DFT results

Task: estimate the HSE06, of the electrons alone, at long wavelengths result for SrZnF4 (space group I41/a).
Answer: birefringence Δn 0.006 and index of refraction (n) 1.457
As measured, it has a refractive index of 1.455 (at 589 nm, mean index of uniaxial crystal).

Q: What does r²SCAN, of the electrons alone, at long wavelengths give for orthorhombic InZnPO4 (space group Pna2_1)?
A: The birefringence Δn is 0.185 and the index of refraction (n) is 1.956.

Task: estimate the r²SCAN, of the electrons alone, at long wavelengths result for sodalite-type Ga3Li4Si3O12Cl.
Answer: birefringence Δn 0.000 and index of refraction (n) 1.590

Q: What does r²SCAN, of the electrons alone, at long wavelengths give for NiSiSe (space group Pca21)?
A: The birefringence Δn is 0.021 and the index of refraction (n) is 4.884.

Task: estimate the r²SCAN, of the electrons alone, at long wavelengths result for monoclinic CaSrIBr3 (space group P2_1).
Answer: birefringence Δn 0.021 and index of refraction (n) 1.858

Q: What does r²SCAN, of the electrons alone, at long wavelengths give for triclinic SrS4O13 (space group P1)?
A: The birefringence Δn is 0.093 and the index of refraction (n) is 1.535.

Q: What does r²SCAN, of the electrons alone, at long wavelengths give for TlSbO3 (space group P-31c)?
A: The birefringence Δn is 0.055 and the index of refraction (n) is 2.060.

Q: What does HSE06, of the electrons alone, at long wavelengths give for tetragonal KCuO (potassium copper oxide) (space group I4/mmm)?
A: The birefringence Δn is 0.140 and the index of refraction (n) is 1.783.

Task: estimate the r²SCAN, of the electrons alone, at long wavelengths result for monoclinic HgMoO4 (mercury(II) molybdate) (space group C2/c).
Answer: birefringence Δn 0.332 and index of refraction (n) 2.264

Q: What does HSE06, of the electrons alone, at long wavelengths give for cubic perovskite rubidium niobate?
A: The birefringence Δn is 0.000 and the index of refraction (n) is 2.330.

Q: What does r²SCAN, of the electrons alone, at long wavelengths give for orthorhombic KYHgTe3 (potassium yttrium mercury telluride) (space group Cmcm)?
A: The birefringence Δn is 0.485 and the index of refraction (n) is 2.688.

Task: estimate the HSE06+D3, of the electrons alone, at long wavelengths result for rhombohedral Pb2TeSe (space group R-3m).
Answer: birefringence Δn 0.042 and index of refraction (n) 4.540

Task: estimate the r²SCAN, of the electrons alone, at long wavelengths result for trigonal CsPbBiS3 (cesium lead bismuth sulfide) (space group P3m1).
Answer: birefringence Δn 0.580 and index of refraction (n) 2.872

Task: estimate the r²SCAN, of the electrons alone, at long wavelengths result for tetragonal NaGaCl4 (sodium tetrachlorogallate) (space group I-4).
Answer: birefringence Δn 0.003 and index of refraction (n) 1.575

Task: estimate the r²SCAN, of the electrons alone result for orthorhombic AlSeBr (space group Pmn2_1).
Answer: birefringence Δn 0.155 and index of refraction (n) 2.002

Task: estimate the r²SCAN, of the electrons alone, at long wavelengths result for SnICl (space group Pnma).
Answer: birefringence Δn 0.188 and index of refraction (n) 2.570

Task: estimate the r²SCAN, of the electrons alone, at long wavelengths result for CaSiF6 (space group R-3).
Answer: birefringence Δn 0.007 and index of refraction (n) 1.399

Q: What does r²SCAN, of the electrons alone, at long wavelengths give for monoclinic NaSbP2O8 (space group C2/m)?
A: The birefringence Δn is 0.076 and the index of refraction (n) is 1.665.

Task: estimate the r²SCAN, of the electrons alone, at long wavelengths result for orthorhombic Na7TaAs4 (sodium tantalum arsenide) (space group Pmn2_1).
Answer: birefringence Δn 0.021 and index of refraction (n) 2.569

Q: What does r²SCAN, of the electrons alone give for orthorhombic AgBiI4 (silver bismuth tetraiodide) (space group Imma)?
A: The birefringence Δn is 0.267 and the index of refraction (n) is 2.444.

Q: What does r²SCAN, of the electrons alone, at long wavelengths give for cubic magnesium germanide?
A: The birefringence Δn is 0.000 and the index of refraction (n) is 3.600.
In the lab, Mg2Ge (Fm-3m) shows a refractive index of 3.73.

Q: What does r²SCAN, of the electrons alone, at long wavelengths give for NaSrAs (space group Pnma)?
A: The birefringence Δn is 0.046 and the index of refraction (n) is 2.696.

Q: What does r²SCAN, of the electrons alone, at long wavelengths give for orthorhombic InGaI2 (indium gallium iodide) (space group Amm2)?
A: The birefringence Δn is 0.150 and the index of refraction (n) is 3.039.

Task: estimate the r²SCAN, of the electrons alone, at long wavelengths result for orthorhombic LaScS3 (lanthanum scandium sulfide) (space group Pnma).
Answer: birefringence Δn 0.066 and index of refraction (n) 2.688